DFT results

DFT (PBEsol) gives a (10-10) slab of AlAs (aluminum arsenide) (~14 Å thick, outermost As replaced by N) a mean nearest-neighbour distance of 2.254 angstrom, a separation of the outermost nuclei along the surface normal of 9.961 angstrom and a nearest-neighbour separation between a substitutional atom and the host film of 1.815 angstrom. PBE+D3(BJ) predicts that an ultrathin sheet of In3Se2S (Cm) (2-layer) has a mean nearest-neighbour distance of 2.599 angstrom, a separation of the outermost nuclei along the surface normal of 13.69 angstrom and a mean interlayer spacing ⟨d⟩ of 8.259 angstrom.